[optB88-vdW] ordered Ta0.5Nb0.5N (P4/mmm): atomic volume = 10.9 Å^3/atom